Calculated properties

Crystal, Symmetry, Method, Result
Ba2PbTiO6, Amm2, r2SCAN, mass density 7.12 g/cm3; energy relative to competing phases 18 meV/atom; cohesive energy (E_coh) 5.51 eV per atom
TiTaO4, Cmmm, r2SCAN, mass density 7.18 g/cm3; energy relative to competing phases -7 meV/atom; cohesive energy (E_coh) 7.15 eV per atom; Fermi-level density of states 0.24 per eV per atom